Simulation summary

Q: What does r2SCAN+SOC give for the (010) surface of CsRbTlSb (Imm2) (9.3 Å film) (remark: doubtful: it includes the strain energy of another functional's geometry)?
A: The surface energy is 0.26 J/m2.

Task: estimate the SCAN+rVV10 result for ruthenium replacing arsenic (Ru_{As}) in Cu3AsS4 (P-43m) (1 in every 4 substituted).
Answer: density of states within about 0.4 eV of the Fermi level 0.390 states/eV per atom

Q: What does MS-PBEl give for Mg3Y3Au2Ga (P-62m) (remark: doubtful)?
A: The density of states within about 0.2 eV of the Fermi level is 0.602 states/eV per atom.

Task: estimate the DSH result for gallium replacing aluminum (Ga_{Al}) in CdAlAsSe (R3m) (1 in every 7 substituted).
Answer: calculated widest gap near the Fermi level 1.989 eV and calculated gap between filled and empty levels 1.989 eV

Q: What does DFT (LDA) give for the neutral carbon vacancy (V_{C}) in RbAg3CdC6N6 (P312) (34-atom host supercell)?
A: The net spin moment of the cell is 2 μB and the largest spin moment on one atom is 1.838 μB.

Task: estimate the r2SCAN+rVV10 result for indium replacing titanium (In_{Ti}) (6-fold site) in Ti2Ni (Fd-3m) (1 in every 16 substituted).
Answer: density of states within about 0.4 eV of the Fermi level 1.155 states/eV per atom

Q: What does DFT (r2SCAN) give for sulfur replacing arsenic (S_{As}) (site 4 of 4) in Ga5Al2As4Sb3 (Cm) (1 in every 12 substituted) (remark: doubtful)?
A: The substitution energy is 0.22 eV.

Task: estimate the DFT-PBEsol result for Sn4Ge6S2Te7Se (Pm).
Answer: density 6.194 g/cm³, mean distance to the nearest neighbour 2.817 Å, lattice constant a 7.233 Å, lattice constant b 4.167 Å, lattice constant c 17.46 Å and β of the conventional cell 97.47 °

Task: estimate the hybrid DFT (HSE06) result for the (11-20) surface of MoNiCu (P-6m2) (8.2 Å film).
Answer: work function 4.69 eV

Task: estimate the hybrid DFT (HSE06) result for the (001) surface plane of Hf2Zr3C2N3 (I4/mmm) (11.4-Å-thick slab) (remark: doubtful: it includes the strain energy of another functional's geometry).
Answer: surface energy 1.36 J/m2

Task: estimate the PET-OMAD-S (machine-learned potential) result for lead replacing arsenic (Pb_{As}) in filled skutterudite LaRu4As12 (Im-3) (1 in every 24 substituted).
Answer: substitution energy 1.64 eV

Task: estimate the hybrid DFT (HSE06) result for sulfur replacing phosphorus (S_{P}) (next to 1 Al and 3 Ga) in Ga7AlN6P2 (Cm) (1 in every 4 substituted).
Answer: substitution energy 0.22 eV

Task: estimate the DFT-PBEsol result for SrLa5Ag6 (Cmmm).
Answer: bulk modulus 54 GPa

Task: estimate the DFT (r2SCAN) result for Tl2VCl6 (Fm-3m).
Answer: density 4.832 g/cm³, mean distance to the nearest neighbour 2.563 Å, lattice constant a 9.741 Å and mean distance from Cl to its nearest neighbour 2.310 Å

Q: What does DFT-PBEsol give for gold replacing platinum (Au_{Pt}) (site 1 of 4) in Pt9ZnIn2 (P4/mmm) (1 in every 18 substituted)?
A: The density of states within about 0.4 eV of the Fermi level is 0.695 states/eV per atom.

Q: What does DFT-PBEsol give for a neutral hydrogen interstitial (H_{i}) in SrMo2Si2C (P4/mmm) (24-atom host supercell, chemical potentials taken from the elemental phases)?
A: The formation energy is 0.14 eV.

Q: What does hybrid DFT (HSE06) give for the (110) surface plane of Ru2RhAl3 (P4/mmm) (8.4-Å-thick slab)?
A: The calculated band gap is 0.00 eV.

Q: What does hybrid DFT (HSE06) give for the (11-20) surface of GaAlBi2 (R3m) (4.5 Å film)?
A: The calculated band gap is 1.38 eV.

Q: What does DFT-PBEsol give for the (010) surface plane of Ni3AgSn2Sb (Cm) (4.1-Å-thick slab)?
A: The surface energy is 1.08 J/m2.

Q: What does r2SCAN+D3(BJ)-ATM give for the (001) surface plane of RuGa2 (Fddd) (8.7-Å-thick slab)?
A: The work function is 4.40 eV.

Q: What does SOGGA give for Rh2Ni5Al7 (P2/m)?
A: The density of states within about 0.4 eV of the Fermi level is 0.438 states/eV per atom.

Task: estimate the BLYP result for NaAgGaBO4 (I-4).
Answer: calculated band gap 1.32 eV

Q: What does optPBE-vdW give for the (11-20) surface of InBi (P-6m2) (5.1 Å film) (remark: doubtful: it includes the strain energy of another functional's geometry)?
A: The surface energy is 0.33 J/m2.

Q: What does hybrid DFT (HSE06) give for the (100) surface plane of TiV6Mn2 (C2/m) (8.8-Å-thick slab) (remark: doubtful: it includes the strain energy of another functional's geometry)?
A: The surface energy is 3.41 J/m2.

Task: estimate the DFT (r2SCAN) result for the (11-20) surface plane of Pd2TeSe6 (P-31m) (13.4-Å-thick slab).
Answer: surface energy 0.25 J/m2

Task: estimate the DFT (r2SCAN) result for Mo substituting for Ru in RuCuAl (F-43m) (6.25% Mo) (remark: doubtful).
Answer: net spin moment of the cell 2 μB

Task: estimate the hybrid DFT (HSE06) result for a neutral scandium-on-yttrium antisite (Sc_{Y}) (site 2 of 2) in Y2Sc4O9 (Cm) (30-atom host supercell).
Answer: mean outward shift of the defect site's first shell of neighbours -0.058 Å and largest shift of a host atom 0.238 Å

Task: estimate the HSE12s result for Ta3V2Mo3 (Immm).
Answer: calculated band gap 0.00 eV

Task: estimate the DFT (LDA) result for iron replacing germanium (Fe_{Ge}) in GeS2 (I-42d) (1 in every 16 substituted) (remark: doubtful: it includes the strain energy of another functional's geometry).
Answer: substitution energy 1.36 eV

Task: estimate the vdW-DF-C09 result for an atomically thin sheet of ScSbSe3 (P21/m) (1 monolayer) (remark: doubtful: it includes the strain energy of another functional's geometry).
Answer: formation energy -0.97 eV/atom

Task: estimate the DFT-PBEsol result for the neutral aluminum vacancy (V_{Al}) in Pd9Al2Bi (P4/mmm) (48-atom host supercell).
Answer: density of states within about 0.4 eV of the Fermi level 0.633 states/eV per atom

Task: estimate the PBEsol+DMFT result for TaNb2Ge6 (C222).
Answer: largest lasting moment of a d shell in the paramagnet 0.097 μB, largest instantaneous moment of a d shell 1.726 μB and mass enhancement of the quasiparticles 1.050